Simulation summary

HSE06 predicts that the (100) surface of YBi(AsO4)2 (I-4m2) (ending in 2 O over YBiAs2O4, from the bulk band edges) has an ionization potential of 7.9 eV.
HSE06 gives Na$_3$OCl(210) (Pm-3m, No. 221) (half a plane of NaCl termination above Na$_2$O, from the bulk band edges) an ionization potential of 5.1 eV.
r2SCAN predicts that Ba$_2$Ta$_6$O$_{21}$Te$_2$(20-1) (C2/m, No. 12) (half a plane of O termination above 3 O, from the bulk band edges) has an ionization potential of 7.0 eV.
r2SCAN predicts that monoclinic BiSrO$_3$(001) (O termination above 2 Sr, from the bulk band edges) has an ionization potential of 3.2 eV.
HSE06 gives C$_{14}$H$_{18}$Cu$_2$N$_2$O$_{14}$(010) (P-1, No. 2) (H (out of HO) termination above CH (out of CuCHO), 2 H, C, HO$_2$N, 2 H, ON (out of HO$_2$N), C, half a plane of H and CuCHO, from the bulk band edges) an ionization potential of 6.7 eV.
HSE06 gives SrSi$_7$N$_{10}$(010) (Pc, No. 7) (N termination above Sr, 2 Si and 2 N, from the bulk band edges) an ionization potential of 5.9 eV.
r2SCAN+rVV10 gives Sb$_4$Se$_3$S$_3$(001) (P2$_1$/m, No. 11) (Se termination above Sb and S, from the bulk band edges) an ionization potential of 5.4 eV.
HSE06 predicts that the (20-1) facet of strontium chromium molybdenum oxide (Sr$_2$CrMoO$_6$) (C2/m, No. 12) (half a plane of Cr termination above 2 O, from the bulk band edges) has an ionization potential of 3.1 eV.
r2SCAN predicts that the (0001) surface of AgAsSeO6 (P312) (ending in half a plane of Ag over 3 O, from the bulk band edges) has an ionization potential of 5.1 eV.
HSE06 gives the (010) facet of osmium bromide (OsBr$_4$) (Pbca, No. 61) (half a plane of Br termination above half a plane of Br and Os, from the bulk band edges) an ionization potential of 6.6 eV.
r2SCAN gives the (110) surface of Sr2(O2)F2 (C2/m) (ending in SrF over O, from the bulk band edges) an ionization potential of 5.5 eV.
r2SCAN+rVV10 gives the (100) facet of copper mercury aluminum telluride (CuHg$_2$AlTe$_4$) (Pmn2$_1$, No. 31) (Hg$_2$Te$_2$ termination above CuAlTe$_2$, from the bulk band edges) an ionization potential of 4.9 eV.
r2SCAN+rVV10 gives C$_{20}$H$_{26}$O$_{16}$Zn$_2$(1-10) (P-1, No. 2) (HO (out of CH$_3$O$_2$) termination above H$_3$O, from the bulk band edges) an ionization potential of 5.8 eV.
r2SCAN+U gives the (011) facet of iron aluminum fluoride (FeAlF$_5$) (Immm, No. 71) (F termination above Fe, from the bulk band edges) an ionization potential of 5.7 eV.
r2SCAN+rVV10 gives KCdGeAs2(010) (#2) (Cd-terminated, with 2 As beneath, from the bulk band edges) an ionization potential of 3.9 eV.
r2SCAN+rVV10 gives CH$_5$B$_9$Br$_5$Cs(100) (P4/nmm, No. 129) (H termination above 2 Br and B, from the bulk band edges) an ionization potential of 6.8 eV.
HSE06 gives the (01-1) facet of magnesium vanadium oxide (MgV$_4$O$_{10}$) (P-1, No. 2) (VO termination above O, from the bulk band edges) an ionization potential of 7.8 eV.
HSE06 predicts that ScBiTeO$_6$(0001) (P-31c, No. 163) (half a plane of Bi termination above 3 O, from the bulk band edges) has an ionization potential of 6.1 eV.
r2SCAN+rVV10 gives Na3HoCl6(001) (#14) (NaCl-terminated, with Cl beneath, from the bulk band edges) (remark: 4f levels left out) an ionization potential of 7.5 eV.
HSE06 gives the (201) surface of SnWO4 (P213) (ending in O over O, Sn (out of SnO), O (out of SnO) and SnW, from the bulk band edges) an ionization potential of 7.2 eV.
r2SCAN gives the (011) facet of thallium copper hafnium selenide (TlCuHfSe$_3$) (Cmcm, No. 63) (Cu termination above Se, from the bulk band edges) an ionization potential of 4.9 eV.
r2SCAN gives the (20-1) facet of rubidium tungsten oxide (Rb$_2$WO$_4$) (C2/m, No. 12) (Rb termination above O, from the bulk band edges) an ionization potential of 5.0 eV.
r2SCAN+rVV10 gives cinnabar-type HgO(20-21) (O termination above half a plane of Hg and Hg, from the bulk band edges) an ionization potential of 6.4 eV.
HSE06 gives the (111) facet of indium tungsten oxide (InWO$_4$) (Cmmm, No. 65) (O termination above O and InW, from the bulk band edges) an ionization potential of 5.4 eV.